Computed values

Compound & Space group & Functional & Result \\
\hline
CoAgRu intermetallic & P2/m, No. 10 & DFT (r2SCAN) & volume 14.2 Å³ per atom \\
In2Ga2PAs3 & Amm2 & DFT (PBEsol) & calculated gap between filled and empty levels 0.018 eV \\